reaction Rh(acac)(cod)* → Rh(acac)* + cod* on Rh(111) precovered with 5.1 H per nm², 1.57 nm² cell, acac: acetylacetonate, cod: 1,5-cyclooctadiene / RPBE//rev-vdW-DF2 (remark: any barrier to entering the layer is left out; only an estimate, as no saddle converged) / transition-state energy referenced to the vapour-phase reactant: 2.24 eV
(CH₃)₃CNH₂(ads) → (CH₃)₃CNH(ads) + H(ads) on Mo(110) at a Cl precoverage of 8.0 nm⁻², 1.12 nm² of surface per periodic cell / RPBE//rev-vdW-DF2 (remark: the layer rearranges into a higher form than its reference, and a lower one may exist) / transition-state energy referenced to the vapour-phase reactant: 2.60 eV / ΔE_a,app (covered − clean), with gas-phase reference states: 2.05 eV
SiCl₄* dissociation to SiCl₃* + Cl* on the (111) face of Si-terminated CoSi₂ carrying 1.8 PF₃ per nm², 1.12 nm² of surface per periodic cell / RPBE//rev-vdW-DF2 / transition-state energy referenced to the vapour-phase reactant: 1.87 eV / ΔE_a,app (covered − clean), with gas-phase reference states: 0.24 eV
CH₃CH(CH₃)OH(ads) → CH₃C(CH₃)OH(ads) + H(ads) on Ir(111) at a PF₃ precoverage of 2.9 nm⁻², 1.03 nm² of surface per periodic cell / optB88-vdW//rev-vdW-DF2 (remark: the same calculation in rev-vdW-DF2 missed its lab check on clean surfaces' barriers; any barrier to entering the layer is left out) / transition-state energy referenced to the vapour-phase reactant: -0.29 eV
reaction Cu(P(CH3)3)(acac)* → Cu(acac)* + P(CH3)3* on Al-terminated θ-CuAl2(001) precovered with 2.7 CH3CH(CH2)CH3 per nm², 1.83 nm² cell, acac: acetylacetonate / r2SCAN+rVV10//rev-vdW-DF2 (remark: the same calculation in rev-vdW-DF2 missed its lab check on clean surfaces' barriers; the saddle has no imaginary mode on a rigid slab; the surface itself rearranges; the search may have missed a lower arrangement of the layer; further bonds break past the saddle) / transition-state energy referenced to the vapour-phase reactant: -3.14 eV
N₂H₄* → NH₂NH* + H* on Ru(101̄5) precovered with 1.2 dmbd nm⁻², 1.69 nm² cell, dmbd: 2,3-dimethylbutadiene / rev-vdW-DF2 (remark: this method missed its lab check on clean surfaces' barriers; any barrier to entering the layer is left out) / transition-state energy referenced to the vapour-phase reactant: -1.25 eV
reaction Ti(N(CH3)2)2Cl2* → Ti(N(CH3)2)2Cl* + Cl* on Al-terminated Al3Ti(110) precovered with 8.6 C per nm², 1.4 nm² of surface per periodic cell / rev-vdW-DF2 (remark: this method missed its lab check on clean surfaces' barriers; the layer has a lower arrangement that the search missed; the barrier may be too high, as the path starts above the reactants' lowest state; the surface itself rearranges; counts from the reactant's rearranged layer; may include a further rebuilding of the surface; the barrier may be too low, as DFT didn't follow the whole path) / transition-state energy referenced to the vapour-phase reactant: -3.01 eV / ΔE_a,app (covered − clean), with gas-phase reference states: -1.36 eV
step SiH₂I₂* → SiH₂I* + I* on Cl-precovered CsCl-type RuSi(110) (Ru/Si termination, 7.2 Cl nm⁻²), 0.97 nm² of surface per periodic cell / optB88-vdW//rev-vdW-DF2 (remark: the same calculation in rev-vdW-DF2 missed its lab check on clean surfaces' barriers; the surface itself rearranges; any barrier to entering the layer is left out; only an estimate, as no saddle converged) / transition-state energy referenced to the vapour-phase reactant: -0.42 eV
reaction Zr(CH3O)(MeCp)2(CH3)* → Zr(CH3O)(MeCp)2(CH2)* + H* on Al-terminated D023-ZrAl3(110) / RPBE//rev-vdW-DF2 / transition-state energy referenced to the vapour-phase reactant: 1.11 eV
reaction Mo(C6H6)2* → Mo(cyclo[CCHCHCHCHCH])(C6H6)* + H* on Si-terminated tetragonal MoSi2(112) precovered with 19.4 Mo per nm², 1.65 nm² of surface per periodic cell / rev-vdW-DF2 (remark: this method missed its lab check on clean surfaces' barriers; the barrier may be far too high, as the path may not begin at the reactant's lowest pose; the surface itself rearranges) / transition-state energy referenced to the vapour-phase reactant: -4.98 eV
the reaction Ni(CH2CHCH2)2* → Ni(CH2CHCH2)(CH2CCH2)* + H* on Si-terminated NiSi2(111) precovered with 15.6 Ni per nm², 1.15 nm² cell / optB88-vdW//rev-vdW-DF2 (remark: the same calculation in rev-vdW-DF2 missed its lab check on clean surfaces' barriers) / transition-state energy referenced to the vapour-phase reactant: -1.37 eV